- SrAg2Sn2 (I4/mmm, #139): rev-vdW-DF2 E_form -0.30 eV/atom
- Ga3PBi2 (P3m1, #156): PET-OMAD-S (machine-learned potential) bulk modulus 47 GPa
- Cs2OsO2F4 (C2/m, #12): OFR2 effective mass of electrons 3.99 m0
- Fr2Mn2BrCl5 (Amm2, #38), +1.6% uniaxial strain parallel to [100]: HSE06 hybrid DFT (remark: not the ground state) minimum optical phonon frequency ω_min at the Γ point (imaginary modes negative) 16.58 1/cm